Computed values

Q: What does r2SCAN give for the (100) surface of Ba2Ag(PO4)2 (space group No. 12) (terminated by a half-occupied layer of Ag over O)?
A: The empty surface states below conduction bottom is 0.24 eV and the tensile surface stress averaged over directions is 0.3 N/m.

Task: estimate the r2SCAN+rVV10 result for the (110) surface of GeSiS3 (space group No. 14) (terminated by Ge over 2 S).
Answer: empty surface states below conduction bottom 0.30 eV and tensile surface stress averaged over directions 0.1 N/m

Q: What does r2SCAN give for the (101) surface of chalcopyrite MgGeAs2 (terminated by a half-occupied layer of As over Mg)?
A: The empty surface states below conduction bottom is 0.36 eV and the tensile surface stress averaged over directions is 2.2 N/m.

Task: estimate the r2SCAN result for the (100) surface of RbUO3Cl (space group No. 11) (terminated by Rb over O).
Answer: empty surface states below conduction bottom 0.17 eV and tensile surface stress averaged over directions 0.2 N/m

Q: What does r2SCAN give for the (010) surface of LiCaGaN2 (space group No. 14) (terminated by CaGaN over LiN)?
A: The empty surface states below conduction bottom is 0.63 eV and the tensile surface stress averaged over directions is 0.4 N/m.

Task: estimate the r2SCAN result for the (010) surface of Ba3(CO3)Cl4 (space group Pnma) (ending in Cl over Ba and O).
Answer: empty surface states below conduction bottom 0.57 eV and tensile surface stress averaged over directions -0.1 N/m

Q: What does r2SCAN give for the (001) surface of MgZn2F6 (space group No. 136) (terminated by ZnF2 over MgF2)?
A: The empty surface states below conduction bottom is 0.26 eV and the tensile surface stress averaged over directions is 0.7 N/m.

Q: What does r2SCAN give for the (110) surface of Sm2SCl4 (space group No. 15) (terminated by Cl over SmCl2) (remark: 4f levels left out)?
A: The empty surface states below conduction bottom is 0.12 eV and the tensile surface stress averaged over directions is 0.4 N/m.

Q: What does r2SCAN give for the (001) surface of ordered CdGeAs0.5P1.5 (space group No. 5) (terminated by a half-occupied layer of As over Cd)?
A: The empty surface states below conduction bottom is 0.18 eV and the tensile surface stress averaged over directions is 2.4 N/m.

Task: estimate the r2SCAN+U result for the (110) surface of SrMg2NiF8 (space group No. 65) (terminated by a half-occupied layer of Mg over F).
Answer: empty surface states below conduction bottom 0.14 eV and tensile surface stress averaged over directions -0.1 N/m

Task: estimate the r2SCAN+U result for the (11-1) surface of Y2CoF8 (space group No. 12) (terminated by F over YF, F and F).
Answer: empty surface states below conduction bottom 0.19 eV and tensile surface stress averaged over directions -0.4 N/m

Q: What does r2SCAN give for the (10-1) surface of Ag5BiO4 (space group P21/c) (ending in half a plane of Ag over O, O, Ag2Bi, Ag2O4, Ag2Bi, O, O and 4 Ag)?
A: The empty surface states below conduction bottom is 0.48 eV and the tensile surface stress averaged over directions is 1.3 N/m.

Q: What does r2SCAN give for the (111) surface of Ca7NbSi2N9 (space group No. 11) (terminated by N over 5 Ca)?
A: The empty surface states below conduction bottom is 0.60 eV and the tensile surface stress averaged over directions is 0.7 N/m.

Task: estimate the r2SCAN result for the (0001) surface of KNbS2 (space group P63/mmc) (ending in half a plane of K over S).
Answer: empty surface states below conduction bottom 1.01 eV and tensile surface stress averaged over directions 0.9 N/m

Q: What does r2SCAN give for the (100) surface of tetragonal ZrO2 (terminated by a half-occupied layer of ZrO2 over ZrO2)?
A: The empty surface states below conduction bottom is 0.16 eV and the tensile surface stress averaged over directions is 4.1 N/m.

Task: estimate the r2SCAN+rVV10 result for the (010) surface of MnSb2Te4 (space group No. 12) (terminated by MnSb2Te4 over MnSb2Te4).
Answer: empty surface states below conduction bottom 0.14 eV and tensile surface stress averaged over directions 0.4 N/m